We ran HSE06 on r2SCAN+rVV10 geometries on 2H-WS2 (P63/mmc) with F on 6.25% of the S sites (2.3×10²¹ cm⁻³) (bulk layered crystal, periodic array of neutral dopants, at the undoped r2SCAN+rVV10 lattice, site symmetry m, no spin-orbit coupling) (remark: not checked against measurements; another form is close in energy, and other methods may prefer it) and found that its shift on doping of the fourth-lowest level into which the conduction band edge splits (majority spin) is 0.258 eV and its spectral weight of the fourth-lowest level into which the conduction band edge splits (majority spin) is 22 %.
When 4H-SiC (P63mc) with Pb on 6.25% of the C sites (3.0×10²¹ cm⁻³) (periodic array of neutral dopants, site beside 4 Si (hexagonal), at the undoped r2SCAN lattice, site symmetry 3m, no spin-orbit coupling) is calculated with TASK on r2SCAN geometries (remark: not checked against measurements; the structure may be peculiar to so small a cell; another form is close in energy, and other methods may prefer it; the doped cell is a semimetal; the conduction band edge is ill-defined), the shift on doping of the fourth-lowest level into which the conduction band edge splits is 0.618 eV and the spectral weight of the fourth-lowest level into which the conduction band edge splits is 26 %.